{"compound": "Ba2BiTaO6", "space_group": "R-3", "system": "at 12 GPa", "method": "GGA-PBEsol", "static dielectric constant": 43}
{"compound": "Ni2AuZn", "space_group": "P4/mmm", "system": "at 2.5 GPa", "method": "DFT-LDA", "magnetic moment [μB/atom]": 0.1}
{"compound": "MnCo2PdNi4", "space_group": "P-4m2", "method": "r2SCAN meta-GGA", "remark": "doubtful: the cell isn't fully relaxed", "formation energy [eV/atom]": 0.0}
{"compound": "CsCr5Se8", "space_group": "C2/m", "system": "at 0.5 GPa", "method": "r2SCAN meta-GGA", "magnetic moment [μB/atom]": 1.1}
{"compound": "Sc6YGaN8", "space_group": "C2", "method": "PET-OMAD-S (machine-learned potential)", "shear modulus (Hill average) [GPa]": 134.1, "Young's modulus (Hill average) [GPa]": 326.6, "Poisson's ratio (Hill average)": 0.218, "longitudinal speed of sound in a polycrystal [km/s]": 8.684, "transverse speed of sound in a polycrystal [km/s]": 5.214, "elastic Debye temperature [K]": 763.5}
{"compound": "C7H4I2Se", "space_group": "P21/m", "method": "rVV10", "shear modulus (Hill average) [GPa]": 5.22, "Young's modulus (Hill average) [GPa]": 13.99, "Poisson's ratio (Hill average)": 0.341}
{"compound": "Ti3Pd5", "space_group": "P4/mmm", "system": "+2.4% uniaxial strain along [100]", "method": "HSE06 hybrid DFT", "volume [Å³/atom]": 15}
{"compound": "Ta2Fe3Al", "space_group": "P4/mmm", "method": "r2SCAN meta-GGA", "volume [Å³/atom]": 13}
{"compound": "Pb2SnS2Te", "space_group": "P-3m1", "method": "TPSS", "remark": "doubtful: it includes the strain energy of another functional's geometry", "formation energy [eV/atom]": -0.5}
{"compound": "Ba2CoPO6", "space_group": "Fm-3m", "system": "no spin", "method": "r2SCAN meta-GGA", "remark": "doubtful: the reference from which the result counts may be unsound", "energy relative to the ferromagnetic start [meV per Co atom]": 1269}
{"compound": "AgCuHgGeS4", "space_group": "I-4", "system": "-3% uniaxial strain along [100]", "method": "r2SCAN meta-GGA", "volume [Å³/atom]": 21}
{"compound": "quaternary Heusler MnFeCoGa", "system": "+1.5% biaxial strain in the (001) plane", "method": "OFR2", "remark": "doubtful", "density of states within about 0.2 eV of the Fermi level [states/eV per atom]": 0.646, "mean Fermi velocity [10⁵ m/s]": 1.289, "spin polarisation near the Fermi level [%]": 85.63, "largest spin moment on one atom [μB]": 2.832}